Simulation summary

We ran PBE on AgCuAl₂ (P2/m) (+2.4% equibiaxial strain in (001)) (remark: doubtful) and found that its total DOS at the Fermi energy is 0.303 states/eV per atom. When TlBiI₄ (Cmmm) is calculated with PBEsol (remark: without LO-TO splitting), the highest optical phonon frequency at Γ is 123 1/cm.